{"compound": "Cu2 Ge1 S1 Se2", "space_group": "No. 36", "method": "r²SCAN", "onset energy of strong light absorption (abs. coeff. 10/μm) [eV]": 1.104, "reflectance at 589 nm [%]": 34.28, "optical constant n at 589 nm": 3.195, "optical constant k at λ = 589 nm": 1.359, "optical constant n at 193 nm": 2.215, "optical constant k at λ = 193 nm": 1.581}
{"compound": "F4 K1 La1", "space_group": "No. 123", "method": "PBEsol", "formation energy [eV/atom]": -3.7}
{"compound": "Mn1 Ni3 Pt4", "space_group": "No. 139", "method": "r²SCAN", "net magnetization [Bohr magnetons per atom]": 1.0}
{"compound": "MnNiSeS", "space_group": "Pmm2", "system": "1 + 1 superlattice", "method": "r²SCAN+rVV10", "reflectance at 589 nm [%]": 41.31, "optical constant n at 589 nm": 2.430, "optical constant k at λ = 589 nm": 2.190, "optical constant n at 193 nm": 1.623, "optical constant k at λ = 193 nm": 1.408}
{"compound": "LaScAl2O6", "space_group": "P4/mmm", "system": "1 + 1 superlattice", "method": "LDA", "average volume per atom [Å^3/atom]": 10}
{"compound": "In2 S1 Se1", "system": "2D slab", "method": "r²SCAN+D3(BJ)", "calculated energy gap [eV]": 2.1}
{"compound": "Bi2 N2 Pb3 Sr3", "space_group": "No. 164", "system": "2 + 2 superlattice", "method": "PET-OMAD-S (machine-learned potential)", "formation energy [eV/atom]": -0.4}
{"compound": "Cu1 Fe3 Sb4 Te4", "space_group": "No. 6", "method": "AM05", "remark": "not the ground state", "N(E) within ~0.4 eV of EF [states/eV per atom]": 0.918, "electron spin polarization in an energy window around EF [%]": -76.64, "highest spin magnetic moment among all atomic sites [μB]": 2.755}
{"compound": "RhAuCd2In2", "space_group": "P4/mmm", "system": "2 + 2 superlattice", "method": "PET-MAD-S 1.6 (machine-learned potential)", "B0 [GPa]": 76}
{"compound": "Ca1 Cd1 P1", "space_group": "No. 12", "method": "optB88-vdW", "calculated energy gap [eV]": 0.9}
{"compound": "As1 Ba1 Co1 P1 Rh1", "space_group": "No. 21", "system": "2 + 2 superlattice", "method": "PBEsol", "average volume per atom [Å^3/atom]": 19}
{"compound": "Ag1 Ti2 Zr2", "space_group": "No. 67", "system": "2 + 2 superlattice", "method": "HSEsol", "remark": "doubtful: the cells may differ in a second way, such as a distortion that only some of them made, so their differences needn't come from the stated change", "N(E) within ~0.4 eV of EF [states/eV per atom]": 0.730}